First-principles data

formula  system  method  remark  result
Ge-for-Ta substitution in amorphous Cu50Ta50  avg. over sites  r2SCAN  not checked against measurements; a learned potential made the glass; only 2 sites gave a value  substitution energy with bulk Ge and bulk Ta as reference states -0.26 eV
Mg in place of one Si atom 4.5 Å below the Si-terminated hexagonal MoSi2(10-11) surface  -  rev-vdW-DF2  this method missed its lab check on pure metals  energy to replace one silicon atom with magnesium using the elemental solids as reservoirs 1.26 eV
(112) slab of tetragonal WSi2 with one H atom substituted at the W site 1.2 Å below its Si-terminated surface  vacancy formation included, H at the side of the vacancy  r2SCAN+rVV10 on rescaled rev-vdW-DF2 geometries  the same calculation in rev-vdW-DF2 missed its lab check on pure metals; metastable, as the impurity lies lower away from the site  substitutional energy of H in place of W (H from ½ H2 gas, W to bulk W) 2.88 eV; E_segr from a like site at 5.1 Å depth to this site (negative if exothermic) -0.71 eV
Sb-for-W substitution in amorphous W50Si20N30  avg. over sites  r2SCAN  not checked against measurements; a learned potential made the glass  substitution energy with bulk Sb and bulk W as reference states 2.04 eV
iridium substituting for a single silicon atom 3.5 Å beneath the nickel-terminated (100) surface of delta-Ni2Si  axis convention b < a < c  RPBE on rescaled rev-vdW-DF2 geometries  the same calculation in rev-vdW-DF2 missed its lab check on pure metals; the clean slab may be magnetic  energy to replace one silicon atom with iridium using the elemental solids as reservoirs 2.60 eV
one Ir-for-Al substitution 2.8 Å deep in RuAl(100) with Al termination  -  BEEF-vdW on rescaled rev-vdW-DF2 geometries  the same calculation in rev-vdW-DF2 missed its lab check on pure metals  energy to replace one aluminum atom with iridium using the elemental solids as reservoirs 2.11 eV; E_segr from a like site at 5.8 Å depth to this site (negative if exothermic) -0.09 eV
single Sb-for-Ti substitution in the top atomic plane of the Si/Ti-terminated C54-TiSi2(131) slab  a < b < c setting  r2SCAN+rVV10 on rescaled rev-vdW-DF2 geometries  the same calculation in rev-vdW-DF2 missed its lab check on pure metals; metastable, as the impurity lies lower away from the site  substitutional impurity formation energy (μ_Sb set by gaseous SbH3 minus 3/2 H2, μ_Ti by bulk solid Ti) 0.00 eV; E_segr from a like site at 4.6 Å depth to this site (negative if exothermic) -3.57 eV
Hf-for-Ti substitution in amorphous Ti35Al15N50  avg. over sites  r2SCAN  not checked against measurements; a learned potential made the glass  substitution energy with bulk Hf and bulk Ti as reference states 0.00 eV
Sn-for-Ta substitution in amorphous Ir45Ta55  avg. over sites  RPBE on r2SCAN geometries  not checked against measurements; a learned potential made the glass; only 2 sites gave a value  substitution energy with bulk Sn and bulk Ta as reference states 1.00 eV
Pd in place of one Ti atom 4.2 Å below the Al-terminated γ-TiAl(110) surface  indices of the four-atom cell  RPBE on rescaled rev-vdW-DF2 geometries  the same calculation in rev-vdW-DF2 missed its lab check on pure metals  energy to replace one titanium atom with palladium using the elemental solids as reservoirs -0.42 eV
Ag-for-Ta substitution in amorphous Ta39Al14N47  avg. over sites  RPBE on r2SCAN geometries  not checked against measurements; a learned potential made the glass  substitution energy with bulk Ag and bulk Ta as reference states 2.49 eV
Sn-for-Zr substitution in amorphous Cu50Zr50  avg. over sites  RPBE on r2SCAN geometries  not checked against measurements; a learned potential made the glass; only 1 site gave a value  substitution energy with bulk Sn and bulk Zr as reference states -0.45 eV
Nb in place of one Si atom 5.6 Å below the Si-terminated ZrSi2(021) surface  axes c < a < b, Nb relaxes off the site  rev-vdW-DF2  this method missed its lab check on pure metals  energy to replace one silicon atom with niobium using the elemental solids as reservoirs 1.72 eV
B-for-W substitution in amorphous Ru46W28N26  avg. over sites  PBEsol on r2SCAN geometries  not checked against measurements; a learned potential made the glass; only 2 sites gave a value  substitution energy with bulk B and bulk W as reference states 1.46 eV
Li on W's site in amorphous W4N  mean over sites  RPBE on r2SCAN geometries  not checked against measurements; a learned potential made the glass  substitution energy with bulk Li and bulk W as reference states 0.67 eV
H in place of one Pt atom in the top plane of the Pt(111) surface  H sits at the side of the vacancy, whose formation is included  RPBE on rescaled rev-vdW-DF2 geometries  the same calculation in rev-vdW-DF2 missed its lab check on pure metals  substitutional energy of H in place of Pt (H from ½ H2 gas, Pt to bulk Pt) 0.46 eV; E_segr from a like site at 4.6 Å depth to this site (negative if exothermic) -0.06 eV